With binary-encounter-Bethe (BEB) theory on G0W0 levels//ωB97X-D3(BJ), we obtain for gaseous BMe(NEtMe) (name: (ethylmethylamido)(methyl)boron) (remark: this method missed its lab check) a total electron-impact ionization cross section at the peak of 16.7 Å².
With RPBE ΔSCF on r²SCAN+rVV10 geometries, we obtain for an O atom (bonded to C and Si; one of 3 alike) of intact adsorbed Si(OEt)4 on uncovered (111) face of copper (surface coverage 0.67 nm⁻²) (remark: not checked against measurements) a core-level O 1s binding-energy shift (relative to O bonded to C and Si in gaseous Si(OEt)4, after adding the adsorbate-free surface's work function) of -0.19 eV.
With PBEsol, we obtain for layered hexagonal AlN co-doped with 4.17 cat% Sr and 4.17 cat% Ti, held flat (stress-free, Al₄₄Sr₂Ti₂N₄₈ SQS supercell, one configuration) (remark: not checked against measurements) an E − Ewz of 196.6 meV per formula unit.
Calculations on a bilayer of H-WSTe (S-W-Te from the bottom) on H-WSTe (Te-W-S from the bottom) sliding from AbA BcB to AbA CaC stacking (bottom-up stacking notation, uppercase anions) with r²SCAN+rVV10 (remark: not checked against measurements) yield a cell parameter a (kept at the isolated-layer value) of 3.350 Å, a magnitude of the electrostatic potential step across a lone H-WSTe layer on this lattice of 1.459 V, a change in the vacuum-to-vacuum electric potential difference, top minus bottom of 153.8 mV, a switchable out-of-plane polarization P_2D (half the absolute change in dipole per area) of 0.681 pC/m, a binding energy between the layers of 22.16 meV/Å² and an activation energy for interlayer sliding of 17.31 meV per unit cell.
Calculations on the gas-phase addition of HCOOH to MoO₂Cl₂ to form MoO(HCOO)(OH)Cl₂ with r²SCAN-D4//ωB97X-D3(BJ) (remark: not checked against measurements) yield an enthalpic barrier at 298 K from infinitely separated reactants along the singlet reaction path of -5.8 kJ mol⁻¹.
With DD-RSH-CAM, we obtain for a Rh-for-Ca substitution in fluorite CaF₂ (remark: a further charge may be stable; a charge may not be stable) a lowest stable net charge of -5 e.
Calculations on a complex of a Sn-for-Ga substitution and a Fe-for-Ga substitution in wurtzite GaN (charge 0, spin 2, about Cs symmetry, nucleus: Fe with 4 N at 2.00 to 2.10 Å, part of the defect and with the most spin) with HSE06 yield a site spin magnetisation (Voronoi-cell integration) of 3.639 electrons, an integrated s spin density inside the atomic PAW sphere of 0.024 electrons, a p contribution to the site's PAW-sphere spin magnetisation of 0.063 electrons and an atomic d spin population ρd (PAW sphere) of 3.447 electrons.
With rev-vdW-DF2, we obtain for WCl₅* dissociation into WCl₄* and Cl* on the Si-terminated (112) surface of tetragonal WSi₂ with 18.5 preadsorbed W atoms per nm² (simulation cell of 1.24 nm² in the surface plane) (remark: the layer is metastable; the saddle is mainly another motion than the bond's breaking; further bonds break past the saddle) a r(W···Cl) of the scissile bond in the transition structure of 2.67 Å, a TS imaginary mode frequency with a frozen slab (absolute value) of 63 cm^-1, a net atomic Bader charges summed over the adsorbate in the transition state of -1.88 e and a ΔZPE‡ (forward) of -0.02 eV.